formula, space group, method, remark, magnetization M [μ_B/atom], experimental value
rutile CrO2, -, r²SCAN+U, -, 0.7, saturation moment per atom 0.677 μB (extrapolated to 0 K)
MgVO2, #227, r²SCAN+U, -, 0.0, -
RhZn3Sb3, #11, r²SCAN+rVV10, -, 0.0, -
FeScAlCrTe6, #8, r²SCAN+rVV10, -, 0.0, -
TiTa2O7, #8, r²SCAN+rVV10, -, 0.0, -
Mg3Bi2, #148, r²SCAN, -, 0.0, -
Sr2CrTcO6, #148, r²SCAN+U, -, 0.1, -
B4O5S, #5, r²SCAN+rVV10, -, 0.0, -
Ba3CaSi2O8, #164, r²SCAN, -, 0.0, -
CsPO3, #114, r²SCAN0, -, 0.0, -
TaO2(CO2)2, #12, r²SCAN+rVV10, -, 0.1, -
Mn2Co5Be, #38, r²SCAN, -, 1.8, -
NpPd2Sb, #8, r²SCAN+rVV10, -, 0.0, -
Co3Pd, P63/mmc, r²SCAN, -, 1.5, -
Mn4NbN4, P-42m, r²SCAN, the magnetic order is undecided, 0.0, -
AuBO2, #14, r²SCAN, -, 0.0, -
Ti3Cu3Sb4, #123, r²SCAN+rVV10, -, 0.0, -
CdGa6GeAs8, Imm2, r²SCAN+rVV10, -, 0.0, -
AlNb3O6, #167, r²SCAN, -, 0.0, -
LaPdCu2, Pmma, r²SCAN+rVV10, -, 0.0, -
TaNb2Se5, Cm, r²SCAN+rVV10, -, 0.0, -
CaPbCdSnTe4, #47, r²SCAN+rVV10, -, 0.0, -
Ni2SnO4, Fd-3m, r²SCAN+U, -, 0.0, -
Au2RuSe3, #4, r²SCAN+rVV10, -, 0.0, -
LiCo2MoN4, #121, r²SCAN, -, 0.0, -
ScOsO4, #13, r²SCAN, -, 0.0, -
Hg2In2Se3, #166, r²SCAN+rVV10, -, 0.0, -
AuGaSiF6, P-1, r²SCAN, -, 0.0, -
Fe2NbSb, #123, r²SCAN+rVV10, -, 0.0, -
Ge3MoO6, #148, r²SCAN+U, -, 0.0, -
TiWB2, Amm2, r²SCAN, -, 0.0, -
Ir6Ge, #12, r²SCAN, -, 0.0, -